Calculated properties

Formula; Symmetry; Case; Method; Remark; Result
α-Al2O3; R-3c; C on Al's site next to Zr on Al's site, charge +2, C3 symmetry; r2SCAN; -; "mean C–O distance (defect C to 3 O neighbours) 1.298 angstrom; total magnetic moment (spin contribution) 0 μB"
alpha-quartz silicon dioxide; P3221, no. 154; Zr_Si-C_Si, defect charge 0, C1 point symmetry; RPBE at r²SCAN's lattice; the structure may be metastable in r2SCAN; mean C–O distance (defect C to 3 O neighbours) 1.392 angstrom
monoclinic hafnia; P21/c, no. 14; Sn_Hf-C_O, defect charge +4, O site with CN = 3, C1 point symmetry; PBEsol at r²SCAN's lattice; -; mean C–O distance (defect C to 3 O neighbours) 1.294 angstrom